DFT results

With PBEsol, we obtain for a neutral magnesium vacancy (14-fold site) in ordered Ba0.75Sr0.25Mg (P4/mmm) (relative to the pure elements, supercell of 32 atoms) a defect formation energy of 0.66 eV.
Calculations on a bromine atom occupying a sulfur lattice site (site 4 of 6) in SnZrS3Se (Cm) (16.7% Br substitution) with TM yield a N(E) within ~0.4 eV of EF of 0.186 states/eV per atom.
With PBEsol, we obtain for a neutral zirconium antisite on the titanium site in a sheet of ordered Zr0.25Ti0.75Se2 (calculated in a cell of 36 atoms) a work function φ of 5.33 eV.
Calculations on a neutral Rh-on-Mo antisite in MoRh7 (Fm-3m) (32-atom cell) with PBEsol yield a N(E) within ~0.4 eV of EF of 1.197 states/eV per atom.
With PBEsol, we obtain for ZnCa2Si (Fm-3m) a cell volume per atom of 22.6 Å3/atom.
Calculations on a silver atom occupying a nickel lattice site in CuAu-type PtNi (12.5% Ag substitution) with r2SCAN yield an a-axis lattice constant of 2.728 Å, a c of 3.632 Å, a mean dopant-site bond length (CN = 12) of 2.721 Å and a relative change in volume per atom of 3.037 %.
Calculations on RuNaRb2F6(110) surface (Fm-3m) (6.0 Å thick) with HSE06 yield a calculated energy band gap of 2.82 eV.
With r2SCAN+rVV10, we obtain for the (100) surface of Ta2NbWRu2 (Cmmm) (8.9 Å film) a work function φ of 4.72 eV.
Calculations on SnTi2S6 (P-31m) with r2SCAN+D3(BJ) yield a cell volume per atom of 20.5 Å3/atom.
With PET-OMAD-S (machine-learned potential), we obtain for the (001) surface of NaSO4 (P-1) (5.8 Å film) a surface energy of 0.21 J/m².
With LDA, we obtain for Ge3C (R-3m) a N(E) within ~0.2 eV of EF of 0.087 states/eV per atom.
Calculations on IrCo5Cr2 (I4/mmm) with BLYP (remark: doubtful: it includes the strain energy of another functional's geometry) yield a ΔH_mix relative to CrIr3 (Pm-3m) and CrCo3 (Pm-3m) of 18.71 meV/atom.